Computed values

MACE-MPA-0 (machine-learned potential) run on AgCo4Ru2 [R3m] finished: enthalpy of formation = 0.26 eV per atom
r2SCAN+D3(BJ) run on Hf3Ti3S2Se10 [Cm] finished: enthalpy of formation = -1.47 eV per atom